Simulation summary

Ga4GeSb2Se (space group I-42m), temperature: 300, mass of: Se, mass: 127.6 / Boltzmann equation in r2SCAN+rVV10, with Se's mass set to 127.6 / mean lattice thermal conductivity at 300 K by the Boltzmann equation in r2SCAN, with one element's mass changed: 10.93 W/(m K) / lattice thermal conductivity in its best direction at 300 K by the Boltzmann equation in r2SCAN, with one element's mass changed: 10.98 W/(m K) / lattice thermal conductivity in its worst direction at 300 K by the Boltzmann equation in r2SCAN, with one element's mass changed: 10.83 W/(m K) / ratio of the best direction's lattice thermal conductivity to the worst's at 300 K by the Boltzmann equation in r2SCAN, with one element's mass changed: 1.01 / mean lattice thermal conductivity with one isotope of each element at 300 K by the Boltzmann equation in r2SCAN, with one element's mass changed: 11.10 W/(m K) / mean width of the phonons, as a share of their frequency, at 300 K by the Boltzmann equation in r2SCAN, with one element's mass changed: 0.99 %
Ruddlesden-Popper dibarium stannate, temperature: 300, mass of: Sn, mass: 300.0 / Boltzmann equation in r2SCAN, with Sn's mass set to 300 / mean lattice thermal conductivity at 300 K by the Boltzmann equation in r2SCAN, with one element's mass changed: 6.20 W/(m K) / lattice thermal conductivity in its best direction at 300 K by the Boltzmann equation in r2SCAN, with one element's mass changed: 7.02 W/(m K) / lattice thermal conductivity in its worst direction at 300 K by the Boltzmann equation in r2SCAN, with one element's mass changed: 4.55 W/(m K) / ratio of the best direction's lattice thermal conductivity to the worst's at 300 K by the Boltzmann equation in r2SCAN, with one element's mass changed: 1.54 / mean lattice thermal conductivity with one isotope of each element at 300 K by the Boltzmann equation in r2SCAN, with one element's mass changed: 6.25 W/(m K) / mean width of the phonons, as a share of their frequency, at 300 K by the Boltzmann equation in r2SCAN, with one element's mass changed: 2.31 %
CoPt3O6 (space group Cmmm), temperature: 300, mass of: Co, mass: 236.0 / Boltzmann equation in r2SCAN, with Co's mass set to 236 (remark: without scattering by spins) / mean lattice thermal conductivity at 300 K by the Boltzmann equation in r2SCAN, with one element's mass changed: 16.43 W/(m K) / lattice thermal conductivity in its best direction at 300 K by the Boltzmann equation in r2SCAN, with one element's mass changed: 23.53 W/(m K) / lattice thermal conductivity in its worst direction at 300 K by the Boltzmann equation in r2SCAN, with one element's mass changed: 11.47 W/(m K) / ratio of the best direction's lattice thermal conductivity to the worst's at 300 K by the Boltzmann equation in r2SCAN, with one element's mass changed: 2.05 / mean lattice thermal conductivity with one isotope of each element at 300 K by the Boltzmann equation in r2SCAN, with one element's mass changed: 16.59 W/(m K) / lattice thermal conductivity along a at 300 K by the Boltzmann equation in r2SCAN, with one element's mass changed: 14.28 W/(m K)
OsSbSe (space group P21/c), temperature: 300, mass of: Se, mass: 109.0 / Boltzmann equation in r2SCAN, with Se's mass set to 109 / mean lattice thermal conductivity at 300 K by the Boltzmann equation in r2SCAN, with one element's mass changed: 21.62 W/(m K) / lattice thermal conductivity in its best direction at 300 K by the Boltzmann equation in r2SCAN, with one element's mass changed: 24.04 W/(m K) / lattice thermal conductivity in its worst direction at 300 K by the Boltzmann equation in r2SCAN, with one element's mass changed: 19.97 W/(m K) / ratio of the best direction's lattice thermal conductivity to the worst's at 300 K by the Boltzmann equation in r2SCAN, with one element's mass changed: 1.20 / mean lattice thermal conductivity with one isotope of each element at 300 K by the Boltzmann equation in r2SCAN, with one element's mass changed: 23.06 W/(m K) / mean width of the phonons, as a share of their frequency, at 300 K by the Boltzmann equation in r2SCAN, with one element's mass changed: 0.19 %
Ga4HgSb4Te (space group R3m), temperature: 300, mass of: Hg, mass: 112.4 / Boltzmann equation in r2SCAN, with Hg's mass set to 112.4 / mean lattice thermal conductivity at 300 K by the Boltzmann equation in r2SCAN, with one element's mass changed: 4.11 W/(m K) / lattice thermal conductivity in its best direction at 300 K by the Boltzmann equation in r2SCAN, with one element's mass changed: 5.29 W/(m K) / lattice thermal conductivity in its worst direction at 300 K by the Boltzmann equation in r2SCAN, with one element's mass changed: 1.77 W/(m K) / ratio of the best direction's lattice thermal conductivity to the worst's at 300 K by the Boltzmann equation in r2SCAN, with one element's mass changed: 2.99 / mean lattice thermal conductivity with one isotope of each element at 300 K by the Boltzmann equation in r2SCAN, with one element's mass changed: 4.17 W/(m K) / mean width of the phonons, as a share of their frequency, at 300 K by the Boltzmann equation in r2SCAN, with one element's mass changed: 1.96 %
LaVN3 (space group C2/m), temperature: 300, grain: 20, mass of: V, mass: 180.9 / Boltzmann equation in r2SCAN, with V's mass set to 180.9 / mean lattice thermal conductivity at 300 K by the Boltzmann equation in r2SCAN, with one element's mass changed: 1.77 W/(m K) / lattice thermal conductivity in its best direction at 300 K by the Boltzmann equation in r2SCAN, with one element's mass changed: 2.03 W/(m K) / lattice thermal conductivity in its worst direction at 300 K by the Boltzmann equation in r2SCAN, with one element's mass changed: 1.50 W/(m K) / ratio of the best direction's lattice thermal conductivity to the worst's at 300 K by the Boltzmann equation in r2SCAN, with one element's mass changed: 1.35 / mean lattice thermal conductivity with one isotope of each element at 300 K by the Boltzmann equation in r2SCAN, with one element's mass changed: 1.77 W/(m K) / mean width of the phonons, as a share of their frequency, at 300 K by the Boltzmann equation in r2SCAN, with one element's mass changed: 6.42 %
GaYTeO6 (space group P-31c), temperature: 300, mass of: Y, mass: 24.3 / Boltzmann equation in r2SCAN, with Y's mass set to 24.3 / mean lattice thermal conductivity at 300 K by the Boltzmann equation in r2SCAN, with one element's mass changed: 12.27 W/(m K) / lattice thermal conductivity in its best direction at 300 K by the Boltzmann equation in r2SCAN, with one element's mass changed: 13.60 W/(m K) / lattice thermal conductivity in its worst direction at 300 K by the Boltzmann equation in r2SCAN, with one element's mass changed: 9.61 W/(m K) / ratio of the best direction's lattice thermal conductivity to the worst's at 300 K by the Boltzmann equation in r2SCAN, with one element's mass changed: 1.42 / mean lattice thermal conductivity with one isotope of each element at 300 K by the Boltzmann equation in r2SCAN, with one element's mass changed: 12.41 W/(m K) / mean width of the phonons, as a share of their frequency, at 300 K by the Boltzmann equation in r2SCAN, with one element's mass changed: 1.35 %
Al2SnO4F2 (space group Pnma), temperature: 300, mass of: Sn, mass: 72.6 / Boltzmann equation in r2SCAN, with Sn's mass set to 72.6 / mean lattice thermal conductivity at 300 K by the Boltzmann equation in r2SCAN, with one element's mass changed: 9.33 W/(m K) / lattice thermal conductivity in its best direction at 300 K by the Boltzmann equation in r2SCAN, with one element's mass changed: 10.19 W/(m K) / lattice thermal conductivity in its worst direction at 300 K by the Boltzmann equation in r2SCAN, with one element's mass changed: 8.89 W/(m K) / ratio of the best direction's lattice thermal conductivity to the worst's at 300 K by the Boltzmann equation in r2SCAN, with one element's mass changed: 1.15 / mean lattice thermal conductivity with one isotope of each element at 300 K by the Boltzmann equation in r2SCAN, with one element's mass changed: 9.42 W/(m K) / mean width of the phonons, as a share of their frequency, at 300 K by the Boltzmann equation in r2SCAN, with one element's mass changed: 1.11 %
ZnBeO2 (space group I-42d), temperature: 300, mass of: Be, mass: 65.4 / Boltzmann equation in r2SCAN, with Be's mass set to 65.4 / mean lattice thermal conductivity at 300 K by the Boltzmann equation in r2SCAN, with one element's mass changed: 29.74 W/(m K) / lattice thermal conductivity in its best direction at 300 K by the Boltzmann equation in r2SCAN, with one element's mass changed: 31.62 W/(m K) / lattice thermal conductivity in its worst direction at 300 K by the Boltzmann equation in r2SCAN, with one element's mass changed: 25.98 W/(m K) / ratio of the best direction's lattice thermal conductivity to the worst's at 300 K by the Boltzmann equation in r2SCAN, with one element's mass changed: 1.22 / mean lattice thermal conductivity with one isotope of each element at 300 K by the Boltzmann equation in r2SCAN, with one element's mass changed: 31.03 W/(m K) / mean width of the phonons, as a share of their frequency, at 300 K by the Boltzmann equation in r2SCAN, with one element's mass changed: 1.21 %
Bi2MgO6 (magnesium bismuthate) (space group P-31m), temperature: 300, mass of: Mg, mass: 40.1 / Boltzmann equation in r2SCAN, with Mg's mass set to 40.1 / mean lattice thermal conductivity at 300 K by the Boltzmann equation in r2SCAN, with one element's mass changed: 6.12 W/(m K) / lattice thermal conductivity in its best direction at 300 K by the Boltzmann equation in r2SCAN, with one element's mass changed: 6.77 W/(m K) / lattice thermal conductivity in its worst direction at 300 K by the Boltzmann equation in r2SCAN, with one element's mass changed: 4.84 W/(m K) / ratio of the best direction's lattice thermal conductivity to the worst's at 300 K by the Boltzmann equation in r2SCAN, with one element's mass changed: 1.40 / mean lattice thermal conductivity with one isotope of each element at 300 K by the Boltzmann equation in r2SCAN, with one element's mass changed: 6.15 W/(m K) / mean width of the phonons, as a share of their frequency, at 300 K by the Boltzmann equation in r2SCAN, with one element's mass changed: 1.84 %
ordered InSb0.25As0.75 (space group P-43m), temperature: 300, mass of: Sb, mass: 74.9 / Boltzmann equation in r2SCAN+rVV10, with Sb's mass set to 74.9 (remark: without scattering by electrons) / mean lattice thermal conductivity at 300 K by the Boltzmann equation in r2SCAN, with one element's mass changed: 17.38 W/(m K) / lattice thermal conductivity in its best direction at 300 K by the Boltzmann equation in r2SCAN, with one element's mass changed: 17.38 W/(m K) / lattice thermal conductivity in its worst direction at 300 K by the Boltzmann equation in r2SCAN, with one element's mass changed: 17.38 W/(m K) / ratio of the best direction's lattice thermal conductivity to the worst's at 300 K by the Boltzmann equation in r2SCAN, with one element's mass changed: 1.00 / mean lattice thermal conductivity with one isotope of each element at 300 K by the Boltzmann equation in r2SCAN, with one element's mass changed: 17.42 W/(m K) / lattice thermal conductivity along a at 300 K by the Boltzmann equation in r2SCAN, with one element's mass changed: 17.38 W/(m K)
GdInO3 (gadolinium indate) (space group P63cm), temperature: 300, mass of: In, mass: 27.0 / Boltzmann equation in r2SCAN, with In's mass set to 27 (remark: without scattering by spins) / mean lattice thermal conductivity at 300 K by the Boltzmann equation in r2SCAN, with one element's mass changed: 11.88 W/(m K) / lattice thermal conductivity in its best direction at 300 K by the Boltzmann equation in r2SCAN, with one element's mass changed: 11.96 W/(m K) / lattice thermal conductivity in its worst direction at 300 K by the Boltzmann equation in r2SCAN, with one element's mass changed: 11.72 W/(m K) / ratio of the best direction's lattice thermal conductivity to the worst's at 300 K by the Boltzmann equation in r2SCAN, with one element's mass changed: 1.02 / mean lattice thermal conductivity with one isotope of each element at 300 K by the Boltzmann equation in r2SCAN, with one element's mass changed: 12.03 W/(m K) / lattice thermal conductivity along a at 300 K by the Boltzmann equation in r2SCAN, with one element's mass changed: 11.96 W/(m K)